## gaseous MoCl2(CO), name: carbonyldichloromolybdenum
G0W0@ωB97X-D3(BJ)//ωB97X-D3(BJ) results
remark: not checked against measurements; a ground state's spin is unsure
IE of occupied level 13, numbered from the top with degenerate levels merged: 17.1 eV
IE of occupied level 14, numbered from the top with degenerate levels merged: 17.1 eV
IE of occupied level 15, numbered from the top with degenerate levels merged: 17.6 eV
IE of occupied level 16, numbered from the top with degenerate levels merged: 20.4 eV
IE of occupied level 17, numbered from the top with degenerate levels merged: 24.2 eV
IE of occupied level 18, numbered from the top with degenerate levels merged: 24.4 eV

## gaseous CrCpF, name: (cyclopentadienyl)fluorochromium
G0W0@ωB97X-D3(BJ)//ωB97X-D3(BJ) results
remark: not checked against measurements
IE of occupied level 13, numbered from the top with degenerate levels merged: 18.0 eV
IE of occupied level 14, numbered from the top with degenerate levels merged: 18.5 eV
IE of occupied level 15, numbered from the top with degenerate levels merged: 23.0 eV
IE of occupied level 16, numbered from the top with degenerate levels merged: 27.4 eV
IE of occupied level 17, numbered from the top with degenerate levels merged: 33.7 eV

## gaseous TiCl2Br, name: bromodichlorotitanium
G0W0@ωB97X-D3(BJ)//ωB97X-D3(BJ) results
remark: not checked against measurements
IE of occupied level 13, numbered from the top with degenerate levels merged: 24.8 eV

## gaseous SnMe(OH)2, name: dihydroxo(methyl)tin
G0W0@ωB97X-D3(BJ)//ωB97X-D3(BJ) results
remark: not checked against measurements
IE of occupied level 13, numbered from the top with degenerate levels merged: 22.6 eV
IE of occupied level 14, numbered from the top with degenerate levels merged: 29.7 eV
IE of occupied level 15, numbered from the top with degenerate levels merged: 30.1 eV

## gaseous TiF4(C2H4), name: (ethylene)tetrafluorotitanium
G0W0@ωB97X-D3(BJ)//ωB97X-D3(BJ) results
remark: not checked against measurements
IE of occupied level 13, numbered from the top with degenerate levels merged: 36.3 eV

## gaseous WCl5(NHtBu), name: (tert-butylamido)pentachlorotungsten
G0W0@ωB97X-D3(BJ)//ωB97X-D3(BJ) results
remark: not checked against measurements
IE of occupied level 13, numbered from the top with degenerate levels merged: 14.3 eV
IE of occupied level 14, numbered from the top with degenerate levels merged: 14.3 eV
IE of occupied level 15, numbered from the top with degenerate levels merged: 14.6 eV
IE of occupied level 16, numbered from the top with degenerate levels merged: 14.9 eV
IE of occupied level 17, numbered from the top with degenerate levels merged: 15.4 eV
IE of occupied level 18, numbered from the top with degenerate levels merged: 16.0 eV

## gaseous PtI4, name: platinum tetraiodide
G0W0@ωB97X-D3(BJ)//ωB97X-D3(BJ) results
remark: not checked against measurements
IE of occupied level 13, numbered from the top with degenerate levels merged: 11.9 eV
IE of occupied level 14, numbered from the top with degenerate levels merged: 13.1 eV
IE of occupied level 15, numbered from the top with degenerate levels merged: 13.2 eV
IE of occupied level 16, numbered from the top with degenerate levels merged: 13.2 eV
IE of occupied level 17, numbered from the top with degenerate levels merged: 13.5 eV
IE of occupied level 18, numbered from the top with degenerate levels merged: 13.6 eV

## gaseous TiCl(OEt), name: chloro(ethoxo)titanium
G0W0@ωB97X-D3(BJ)//ωB97X-D3(BJ) results
remark: not checked against measurements
IE of occupied level 13, numbered from the top with degenerate levels merged: 23.6 eV
IE of occupied level 14, numbered from the top with degenerate levels merged: 24.1 eV
IE of occupied level 15, numbered from the top with degenerate levels merged: 30.4 eV

## gaseous IrS2, name: iridium disulfide
G0W0@ωB97X-D3(BJ)//ωB97X-D3(BJ) results
remark: not checked against measurements; spin-contaminated
IE of occupied level 13, numbered from the top with degenerate levels merged: 13.6 eV
IE of occupied level 14, numbered from the top with degenerate levels merged: 13.9 eV
IE of occupied level 15, numbered from the top with degenerate levels merged: 21.5 eV
IE of occupied level 16, numbered from the top with degenerate levels merged: 22.2 eV

## gaseous GeCl3(NHtBu), name: (tert-butylamino)trichlorogermane
G0W0@ωB97X-D3(BJ)//ωB97X-D3(BJ) results
IE of occupied level 13, numbered from the top with degenerate levels merged: 16.6 eV
IE of occupied level 14, numbered from the top with degenerate levels merged: 18.1 eV
IE of occupied level 15, numbered from the top with degenerate levels merged: 19.2 eV

## gaseous PtBr2(CO), name: dibromo(carbonyl)platinum
G0W0@ωB97X-D3(BJ)//ωB97X-D3(BJ) results
remark: not checked against measurements
IE of occupied level 13, numbered from the top with degenerate levels merged: 21.1 eV
IE of occupied level 14, numbered from the top with degenerate levels merged: 23.9 eV
IE of occupied level 15, numbered from the top with degenerate levels merged: 37.0 eV

## gaseous ScCl2(NHtBu), name: (tert-butylamido)dichloroscandium
G0W0@ωB97X-D3(BJ)//ωB97X-D3(BJ) results
remark: not checked against measurements
IE of occupied level 13, numbered from the top with degenerate levels merged: 15.6 eV
IE of occupied level 14, numbered from the top with degenerate levels merged: 16.3 eV
IE of occupied level 15, numbered from the top with degenerate levels merged: 18.6 eV
IE of occupied level 16, numbered from the top with degenerate levels merged: 22.7 eV
IE of occupied level 17, numbered from the top with degenerate levels merged: 23.8 eV
IE of occupied level 18, numbered from the top with degenerate levels merged: 24.1 eV

## gaseous GeH3Ph, name: phenylgermane
G0W0@ωB97X-D3(BJ)//ωB97X-D3(BJ) results
IE of occupied level 13, numbered from the top with degenerate levels merged: 19.7 eV

## gaseous OsCp2, name: bis(cyclopentadienyl)osmium
G0W0@ωB97X-D3(BJ)//ωB97X-D3(BJ) results
remark: not checked against measurements
IE of occupied level 13, numbered from the top with degenerate levels merged: 26.6 eV
IE of occupied level 14, numbered from the top with degenerate levels merged: 27.3 eV

## gaseous Hf(NMe2)(OMe), name: (dimethylamido)(methoxo)hafnium
G0W0@ωB97X-D3(BJ)//ωB97X-D3(BJ) results
remark: not checked against measurements
IE of occupied level 13, numbered from the top with degenerate levels merged: 22.0 eV
IE of occupied level 14, numbered from the top with degenerate levels merged: 23.0 eV
IE of occupied level 15, numbered from the top with degenerate levels merged: 27.3 eV
IE of occupied level 16, numbered from the top with degenerate levels merged: 30.1 eV

## gaseous P(tBu)Cl2, name: (tert-butyl)dichlorophosphine
G0W0@ωB97X-D3(BJ)//ωB97X-D3(BJ) results
IE of occupied level 13, numbered from the top with degenerate levels merged: 17.8 eV